{"compound": "rhombohedral B2NP", "space_group": "R3m", "system": "(11-20) surface, 4.3 Å film", "method": "GGA-PBEsol", "theoretical energy gap [eV]": 0.00}